K7Sr2Te3 (space group P-3m1), spin-orbit: if heavy; Ziman's formula (on r2SCAN's electron-phonon coupling, with PBEsol's spin-orbit correction); phonon-limited TCR at room temperature (r2SCAN, including any SOC correction): 0.337 % per K
Na4AgAu (space group P4/mcc, tetragonal), spin-orbit: if heavy; Ziman's formula (on r2SCAN's electron-phonon coupling, with PBEsol's spin-orbit correction); phonon-limited TCR at room temperature (r2SCAN, including any SOC correction): 0.345 % per K
In3AsTe2 (space group P-3m1, trigonal), spin-orbit: if heavy; Ziman's formula (on r2SCAN's electron-phonon coupling, with PBEsol's spin-orbit correction); phonon-limited TCR at room temperature (r2SCAN, including any SOC correction): 0.345 % per K
K5Na2Ca2Te3 (space group P-3m1, trigonal), spin-orbit: if heavy; Ziman's formula (on r2SCAN's electron-phonon coupling, with PBEsol's spin-orbit correction); phonon-limited TCR at room temperature (r2SCAN, including any SOC correction): 0.340 % per K
PdPtAl4 (space group P4/mmm, tetragonal), spin-orbit: if heavy; Ziman's formula (on r2SCAN's electron-phonon coupling, with PBEsol's spin-orbit correction); phonon-limited TCR at room temperature (r2SCAN, including any SOC correction): 0.377 % per K
L12 hafnium trialuminide, spin-orbit: if heavy; Ziman's formula (on r2SCAN's electron-phonon coupling, with PBEsol's spin-orbit correction); phonon-limited TCR at room temperature (r2SCAN, including any SOC correction): 0.385 % per K
SrPtAl4Si2 (space group P4/mmm, tetragonal), spin-orbit: if heavy; Ziman's formula (on r2SCAN's electron-phonon coupling, with PBEsol's spin-orbit correction); phonon-limited TCR at room temperature (r2SCAN, including any SOC correction): 0.392 % per K
ScTaCN (space group P4/nmm), spin-orbit: if heavy; Ziman's formula (on r2SCAN's electron-phonon coupling, with PBEsol's spin-orbit correction); phonon-limited TCR at room temperature (r2SCAN, including any SOC correction): 0.417 % per K
tantalum monoboride (space group I4_1/amd, tetragonal), spin-orbit: if heavy; Ziman's formula (on r2SCAN's electron-phonon coupling, with PBEsol's spin-orbit correction); phonon-limited TCR at room temperature (r2SCAN, including any SOC correction): 0.456 % per K
In2SbTe (space group R-3m, rhombohedral), spin-orbit: if heavy; Ziman's formula (on r2SCAN's electron-phonon coupling, with PBEsol's spin-orbit correction); phonon-limited TCR at room temperature (r2SCAN, including any SOC correction): 0.343 % per K
Sc2HfTiN4 (space group R-3m), spin-orbit: if heavy; Ziman's formula (on r2SCAN's electron-phonon coupling, with PBEsol's spin-orbit correction); phonon-limited TCR at room temperature (r2SCAN, including any SOC correction): 0.475 % per K